Computed values

TaW₂S₄ (space group C2/m), in the VW₂S₄ lattice by PBEsol → DOS near EF (about ±0.2 eV) 0.391 states/eV per atom
BaCuSn (space group P-6m2) by WC → DOS near EF (about ±0.2 eV) 0.802 states/eV per atom, mean Fermi speed 3.838 10⁵ m/s
AuZn₅ (space group P6̄2m), -1.5% equibiaxial strain in (0001) by r2SCAN → DOS near EF (about ±0.2 eV) 0.199 states/eV per atom, energy difference ΔE with respect to the unstrained lattice 4.281 meV atom⁻¹, average in-plane stress (σxx + σyy)/2 (tensile > 0) -2.764 GPa
ZrCdGa₂ (space group P4/mmm) by r²SCAN+SOC → DOS near EF (about ±0.2 eV) 0.280 states/eV per atom
RuNi (space group Pmmn) by SOGGA → DOS near EF (about ±0.2 eV) 1.067 states/eV per atom, mean Fermi speed 3.447 10⁵ m/s
Ti₂V₂N₃ (space group C2/m) by HSE06 → DOS near EF (about ±0.2 eV) 0.402 states/eV per atom
TiAgZnSn (space group P4mm) by HISS → DOS near EF (about ±0.2 eV) 0.386 states/eV per atom, mean Fermi speed 5.027 10⁵ m/s
ScCo3B2 (space group P6/mmm), +3% uniaxial strain along [11-20], other dimensions held by TM → DOS near EF (about ±0.2 eV) 0.553 states/eV per atom, energy difference ΔE with respect to the unstrained lattice 10.75 meV atom⁻¹, uniaxial stress (tension positive) 11.36 GPa
Mg₃Sc₂Au₂Zn (space group P4̄m2) by PBEsol → DOS near EF (about ±0.2 eV) 0.500 states/eV per atom, Hill-averaged shear modulus GH 37.97 GPa, E_Hill 98.56 GPa, elastic tensor component C11 151.6 GPa, elastic tensor component C12 23.53 GPa, elastic tensor component C13 70.13 GPa
Ta₃Mg (space group P4/mmm) by HSE06 → DOS near EF (about ±0.2 eV) 0.633 states/eV per atom, mean Fermi speed 4.453 10⁵ m/s, Hill-averaged shear modulus GH 65.08 GPa, E_Hill 163.9 GPa, elastic tensor component C11 202.4 GPa, elastic tensor component C12 98.99 GPa
Sc3VN4 (space group Cmmm) by PBEsol → DOS near EF (about ±0.2 eV) 0.404 states/eV per atom, electron spin polarization in an energy window around EF 27.86 %
BaPd₂Pt₂Ag (space group Imm2) by PBEsol+U+SOC → DOS near EF (about ±0.2 eV) 0.547 states/eV per atom
Zr2ZnSi (space group P4/mmm) by optB88-vdW → DOS near EF (about ±0.2 eV) 0.798 states/eV per atom, mean Fermi speed 4.063 10⁵ m/s
PdNiGe (space group P4/nmm), +1% uniaxial strain along [001], other dimensions held by r2SCAN → DOS near EF (about ±0.2 eV) 0.167 states/eV per atom, intraband plasma frequency ωp (isotropic average) 3.334 eV, ħω_p,ab 3.376 eV, ħω_p,c 3.249 eV, direction-averaged ρλ 28.28 10⁻¹⁶ Ω m², basal-plane ρλ 26.76 10⁻¹⁶ Ω m²
TiTaCo₂Si₂ (space group Amm2) by rev-vdW-DF2 → DOS near EF (about ±0.2 eV) 0.787 states/eV per atom
V₂SiMoC₄ (space group P3m1), -1.5% equibiaxial strain in (0001) by SCAN+rVV10 → DOS near EF (about ±0.2 eV) 0.430 states/eV per atom, energy difference ΔE with respect to the unstrained lattice 5.694 meV atom⁻¹, average in-plane stress (σxx + σyy)/2 (tensile > 0) -5.500 GPa
LaNi (space group Cmcm) by PBEsol → DOS near EF (about ±0.2 eV) 0.828 states/eV per atom, mean Fermi speed 3.965 10⁵ m/s
V₈Au (space group I4/mmm), +1% equibiaxial strain in (001) by r2SCAN → DOS near EF (about ±0.2 eV) 0.973 states/eV per atom, energy difference ΔE with respect to the unstrained lattice 2.299 meV atom⁻¹, average in-plane stress (σxx + σyy)/2 (tensile > 0) 2.739 GPa
NbTiGeSi₃ (space group C2), in the HfTiGeSi₃ lattice by r²SCAN+D3(BJ) → DOS near EF (about ±0.2 eV) 0.261 states/eV per atom
Sn2S3Se (space group P3m1) by r²SCAN+D3(BJ) (remark: doubtful: it relaxed to a cell whose proportions differ from the given one's by over 8%) → DOS near EF (about ±0.2 eV) 0.092 states/eV per atom
Ag₂CuAl (space group P4mm) by HSE06 → DOS near EF (about ±0.2 eV) 0.193 states/eV per atom, mean Fermi speed 12.12 10⁵ m/s
Cu₄AlSn (space group F4̄3m) by HSE06 (remark: doubtful) → DOS near EF (about ±0.2 eV) 0.203 states/eV per atom
HfAuAg (space group I4mm) by BEEF-vdW → DOS near EF (about ±0.2 eV) 0.581 states/eV per atom, mean Fermi speed 2.361 10⁵ m/s, intraband plasma frequency ωp (isotropic average) 2.591 eV, ħω_p,ab 2.647 eV, ħω_p,c 2.473 eV, direction-averaged ρλ 25.22 10⁻¹⁶ Ω m²
Pt₃TeS₅ (space group Cm), +1.5% uniaxial deformation along [010] by rev-vdW-DF2 → DOS near EF (about ±0.2 eV) 0.131 states/eV per atom